Calculated properties

1. Au4Ag3In2 (C2/m): r2SCAN+SOC volume 18.1 Å³ per atom